| Crystal | Space group | Functional | Result |
|---|---|---|---|
| MgPd4Zn2Sn | P4/mmm | DFT (r2SCAN) | Pd 4d orbital occupancy per atom 9.5; normalized first moment of the occupied Pd 4d projected density of states about EF -3.41 eV; Zn 3d orbital occupancy per atom 10; normalized first moment of the occupied Zn 3d projected density of states about EF -7.57 eV; Sn 5s orbital occupancy per atom 1.4; normalized first moment of the occupied Sn 5s projected density of states about EF -8.53 eV |
| Zr6PdIn | I4/mmm | DFT (r2SCAN) | Zr 4d orbital occupancy per atom 3.1; normalized first moment of the occupied Zr 4d projected density of states about EF -1.50 eV; Pd 4d orbital occupancy per atom 9.2; normalized first moment of the occupied Pd 4d projected density of states about EF -3.29 eV; In 5s orbital occupancy per atom 1.2; normalized first moment of the occupied In 5s projected density of states about EF -6.17 eV |
| VFeRhZn | F-43m | DFT (r2SCAN) | Zn 3d orbital occupancy per atom 9.9; normalized first moment of the occupied Zn 3d projected density of states about EF -7.21 eV |
| Ba2Pd3ZnGa4 | P-4m2 | DFT (r2SCAN) | Ba 5p orbital occupancy per atom 5.9; normalized first moment of the occupied Ba 5p projected density of states about EF -13.39 eV; Pd 4d orbital occupancy per atom 9.4; normalized first moment of the occupied Pd 4d projected density of states about EF -3.19 eV; Zn 3d orbital occupancy per atom 10; normalized first moment of the occupied Zn 3d projected density of states about EF -7.46 eV |
| thallium pentaphosphide | Pmc21 | DFT (r2SCAN) | Tl 6s orbital occupancy per atom 1.9; Tl 6s-band center vs. VBM (occupied states) -4.38 eV; Tl 6p orbital occupancy per atom 1.1; Tl 6p-band center vs. VBM (occupied states) -3.11 eV; P 3p orbital occupancy per atom 3.3; P 3p-band center vs. VBM (occupied states) -3.72 eV |
| Rb2TaCl4F2 | C2/m | r2SCAN+rVV10 | Rb 4p orbital occupancy per atom 6.0; Rb 4p-band center vs. VBM (occupied states) -11.35 eV; Ta 5d orbital occupancy per atom 2.8; Ta 5d-band center vs. VBM (occupied states) -4.73 eV; Cl 3p orbital occupancy per atom 5.5; Cl 3p-band center vs. VBM (occupied states) -4.27 eV |
| InSn2Sb3 | I4/mmm | r2SCAN+rVV10 | In 5s orbital occupancy per atom 1.3; normalized first moment of the occupied In 5s projected density of states about EF -5.17 eV; In 5p orbital occupancy per atom 1.8; Sn 5s orbital occupancy per atom 1.6; normalized first moment of the occupied Sn 5s projected density of states about EF -6.89 eV; Sn 5p orbital occupancy per atom 2.3 |
| V2Te9 | C2/c | r2SCAN+rVV10 | V 3d orbital occupancy per atom 3.9; V 3d-band center vs. VBM (occupied states) -1.41 eV; Te 5s orbital occupancy per atom 1.9; Te 5s-band center vs. VBM (occupied states) -11.13 eV; Te 5p orbital occupancy per atom 4.1; Te 5p-band center vs. VBM (occupied states) -2.83 eV |
| K2Li2NpS4 | C2/m | DFT (r2SCAN) | K 3p orbital occupancy per atom 6.0; K 3p-band center vs. VBM (occupied states) -13.67 eV; Np 6d orbital occupancy per atom 2.3; Np 5f orbital occupancy per atom 3.9; Np 5f-band center vs. VBM (occupied states) -0.90 eV; S 3p orbital occupancy per atom 4.9 |
| ThMgPd2Ge2 | P-3m1 | DFT (r2SCAN) | Ge 4s orbital occupancy per atom 1.4; normalized first moment of the occupied Ge 4s projected density of states about EF -8.88 eV; Ge 4p orbital occupancy per atom 3.2; normalized first moment of the occupied Ge 4p projected density of states about EF -2.92 eV |
| Mo2CrSi | P42/mmc | DFT (r2SCAN) | Mo 4d orbital occupancy per atom 5.4; normalized first moment of the occupied Mo 4d projected density of states about EF -3.06 eV; Cr 3d orbital occupancy per atom 5.1; normalized first moment of the occupied Cr 3d projected density of states about EF -2.39 eV; Si 3p orbital occupancy per atom 2.9; normalized first moment of the occupied Si 3p projected density of states about EF -4.30 eV |
| Y2Pt3AuGe4 | P-4m2 | DFT (r2SCAN) | Y 4d orbital occupancy per atom 2.1; normalized first moment of the occupied Y 4d projected density of states about EF -2.68 eV; Pt 5d orbital occupancy per atom 9.0; normalized first moment of the occupied Pt 5d projected density of states about EF -4.15 eV; Au 5d orbital occupancy per atom 9.6; normalized first moment of the occupied Au 5d projected density of states about EF -5.45 eV |
| Zr5Bi | P-62m | DFT (r2SCAN) | Zr 4d orbital occupancy per atom 3.1; normalized first moment of the occupied Zr 4d projected density of states about EF -1.50 eV; Bi 6s orbital occupancy per atom 1.6; normalized first moment of the occupied Bi 6s projected density of states about EF -11.89 eV; Bi 6p orbital occupancy per atom 3.5; normalized first moment of the occupied Bi 6p projected density of states about EF -3.83 eV |
| AgHgInF6 | P42nm | DFT (r2SCAN) | Ag 4d orbital occupancy per atom 9.9; Ag 4d-band center vs. VBM (occupied states) -0.73 eV; Hg 5d orbital occupancy per atom 9.9; Hg 5d-band center vs. VBM (occupied states) -5.33 eV; In 5s orbital occupancy per atom 0.4; In 5s-band center vs. VBM (occupied states) -6.68 eV |
| HfMnGa5 | P4/mmm | DFT (r2SCAN) | Hf 5d orbital occupancy per atom 3.3; normalized first moment of the occupied Hf 5d projected density of states about EF -3.01 eV; Mn 3d orbital occupancy per atom 5.9; normalized first moment of the occupied Mn 3d projected density of states about EF -2.16 eV; Ga 4s orbital occupancy per atom 1.1; normalized first moment of the occupied Ga 4s projected density of states about EF -6.80 eV |
| Fr2MoF6 | I4/mmm | r2SCAN+U | Mo 4d orbital occupancy per atom 3.5; Mo 4d-band center vs. VBM (occupied states) -3.82 eV; F 2p orbital occupancy per atom 5.6; F 2p-band center vs. VBM (occupied states) -4.00 eV |